{"formula": "Ba2YTaO6", "sg": "Fm-3m", "xc": "r2SCAN+U, at the ground state's structure", "estimated depth of Eu²⁺'s 5d level below the conduction band [eV]": 0.13}
{"formula": "calcium fluoroberyllate", "sg": "I4₁/a", "xc": "r2SCAN+U, at the ground state's structure", "estimated depth of Eu²⁺'s 5d level below the conduction band [eV]": 1.11}